Simulation summary

compound & symmetry & case & theory & remark & result \\
\hline
wurtzite ZnO doped with 8.33% Ca on the cation sites & - & (0001) film, equibiaxial strain +2%, one SQS realization, cell contents Zn₄₄Ca₄O₄₈ & LDA & not checked against measurements & electromechanical coupling kt² 17.8 % \\
2×1-reconstructed clean Si(001) surface at −1.5% biaxial in-plane strain & - & reaction Si2H6(g) → SiH3* + SiH3* (dissociative adsorption; the two halves go to facing atoms of two dimer rows) at whichever two nearby dimer atoms give the lowest path (bare Si and bare Si), 2.29 nm² surface cell & transition-state theory on HSE06-D3(BJ)//r²SCAN+rVV10 & r2SCAN+rVV10 missed its lab check on barriers; a state with two lone dangling bonds may have a lower, spin-polarized form & log10 of the rate of crossing the barrier in s⁻¹ (from the gas at 1 Torr, per free site, 400 °C) 4.1; log10 of the rate of crossing the barrier in s⁻¹ (from the gas at 1 Torr, per free site, 600 °C) 3.7; log10 of the rate of crossing the barrier in s⁻¹ (from the gas at 1 Torr, per free site, 800 °C) 3.4; log10 of the rate of crossing the barrier in s⁻¹ (from the gas at 1 Torr, per free site, 1000 °C) 3.3; log10 of the rate constant of crossing the barrier in s⁻¹ (from the adsorbed state, 400 °C) 8.9; log10 of the rate constant of crossing the barrier in s⁻¹ (from the adsorbed state, 600 °C) 9.7 \\
one F atom filling a monovacancy 2.1 Å beneath the Mo(110) surface & - & F moves off-site on relaxation & r²SCAN+rVV10 on rescaled rev-vdW-DF2 geometries & the same calculation in rev-vdW-DF2 missed its lab check on pure metals; metastable, as the impurity lies over 1 eV lower away from the site & substitution energy (F taken from gaseous HF minus ½ H2, Mo returned to solid Mo) 3.72 eV; segregation energy (from the like site 4.4 Å deep, negative if this site is favored) -0.04 eV \\
C54 titanium disilicide & Fddd, orthorhombic & diffusion of the Sn_{Ti}-V_{Ti} complex, path: the lowest for long-range travel along one line & PBEsol & not checked against measurements & migration barrier 4.11 eV \\